Simulation summary

Li on Zn's site next to Si on Ga's site in InGaZnO4 (space group P2/m) (Ga and Zn ordered in rows, charge 0) was studied in DFT (r2SCAN), where its Bader charge on a single O atom at 1.0 Å from the defect centre equals -1.52 e, its Bader charge on a single O atom at 2.3 Å from the defect centre equals -1.49 e, its Bader charge on a single O atom at 2.4 Å from the defect centre equals -1.49 e, its Bader charge on a single O atom at 2.5 Å from the defect centre equals -1.29 e, its Bader charge on a single O atom at 2.7 Å from the defect centre equals -1.32 e and its Bader charge on a single Zn atom at 2.8 Å from the defect centre equals 1.33 e.
an isolated system of one neutral helium atom and one neutral technetium atom (lowest potential curve found, separated-atom asymptote set to zero) was studied in scalar-relativistic PBE0 (remark: not checked against measurements), where its interatomic potential at 0.07 Å equals 10160.2 eV, its interatomic potential at 0.1 Å equals 5924.1 eV, its interatomic potential at 0.125 Å equals 4095.5 eV, its interatomic potential at 0.15 Å equals 2966.6 eV, its interatomic potential at 0.2 Å equals 1732.3 eV and its interatomic potential at 0.25 Å equals 1124.9 eV.
Within ωB97M-V//ωB97X-D3(BJ), the gas-phase ligand exchange Cu(iPr-amd) + SiH2Cl2 → CuCl + SiH2ClN(C(CH3)(NCH(CH3)2))(CH(CH3)2) (iPr-amd: N,N'-diisopropylacetamidinate) (remark: not checked against measurements) is found to have a ΔH of reaction at 298 K of -51.5 kJ mol⁻¹, a Gibbs free energy of reaction at 100 °C and 1 bar of -43.0 kJ mol⁻¹, a Gibbs free energy of reaction at 200 °C and 1 bar of -40.8 kJ mol⁻¹, a Gibbs free energy of reaction at 300 °C and 1 bar of -38.6 kJ mol⁻¹ and a Gibbs free energy of reaction at 400 °C and 1 bar of -36.4 kJ mol⁻¹.
the reduction half-reaction [Ru(OH)2(H2O)4]⁺ + e⁻ → [Ru(OH)2(H2O)4] in water was studied in PBE0-D3(BJ)/SMD//B3LYP-D4 with 12 explicit outer waters (remark: the method's mean absolute error on like measurements is 0.19 V), where its standard redox potential (vs. SHE) equals -0.70 V.
Within PBEsol ΔSCF on HSE06 geometries, a Si atom (bonded to 1 O at 1.65 Å and 3 Si at 2.34 to 2.38 Å; 5.0 Å from the defect's centre; 2.3 Å into the Si from the interface) at interstitial H (charge 0; spin moment 1 μB; 0.4 Å into the Si from the interface) in a stack of Si4O5N2 on Si(001) (remark: atoms' shifts narrowly missed their lab check; one small model of the interface; the frozen core made Si's shifts 12% too large in test molecules) is found to have a ΔE_init(Si 2p) relative to the mean binding energy inside the defect-free Si of 0.14 eV and a Si 2p XPS shift, screening part (ref. average peak position inside defect-free silicon) of 0.31 eV.
the gas-phase reaction WCl6 + SiH4 → WHCl5 + SiH3Cl was studied in ωB97M(2)//ωB97M-V (remark: not checked against measurements), where its one-step activation enthalpy at 298 K relative to the separated reactants equals 86.4 kJ mol⁻¹.
Within B2GP-PLYP-D3(BJ)//ωB97X-D3(BJ), the gas-phase dissociative ionization e⁻ + GaCl3(NMe3) → GaCl2(NMe3) + Cl⁺ + 2 e⁻ (remark: not checked against measurements) is found to have a thermochemical threshold at 0 K of 17.45 eV.
An In atom (neighbours O at 2.15, 2.15, 2.16, 2.18, 2.20 and 2.25 Å; nearest metal Ga at 3.14 Å; 2.71 Å from the defect) at interstitial H (charge +1; as a hydroxyl; nearest metals Zn at 2.2 Å, Zn at 2.3 Å, In at 2.7 Å, In at 2.7 Å and In at 2.8 Å) in a-InGaZnO (In:Ga:Zn = 4:1:1) was studied in r2SCAN ΔSCF (remark: not checked against measurements; a learned potential made the glass; includes a lasting rearrangement of the glass; without the cell's charged background, about 0.2 eV higher per unit of positive charge), where its In 3d BE shift vs. mean In BE of the defect-free film equals 0.14 eV.
Within r2SCAN on HSE06 geometries, interstitial N in bixbyite In2O3 (space group Ia-3) (charge +1, spin 1, about C1 symmetry) (remark: such values missed their lab check; not corrected for spin contamination) is found to have a ZFS parameter D (spin-spin only) of 33448 MHz and an absolute value of the rhombic ZFS parameter E (spin-spin part) of 340 MHz.
F in place of one Ir atom 2.3 Å below the Al/Ir-terminated IrAl(110) surface (F relaxes off the site) was studied in rev-vdW-DF2 (remark: this method missed its lab check on pure metals), where its reaction energy for substituting F for Ir, consuming HF(g) and yielding ½ H2(g) and Ir(s) equals 2.13 eV and its E_segr from a like site at 4.4 Å depth to this site (negative if exothermic) equals -0.52 eV.
Within rev-vdW-DF2, the reaction CH3CH2C(C)(O)CHCHC* → CH3CH2C(O)CHCHC* + C* on Rh(211) (remark: not checked against measurements) is found to have a reaction energy at infinite separation of the adsorbed species of -0.53 eV.
Within DLPNO-CCSD(T)/CBS//B3LYP-D4 plus ωB97M-V/SMD solvation, the aqueous cleavage of the Si-Si bond of SiH2(OH)-SiH2PH2 (a cluster model of phosphorus-doped silicon) by F⁻ (with 3 extra explicit water molecules and 1 M etchant, via an associative route) (remark: this method missed its lab check) is found to have a relative Gibbs energy of the post-reaction complex (25 °C, separated reactants as zero) of -59.7 kJ mol⁻¹.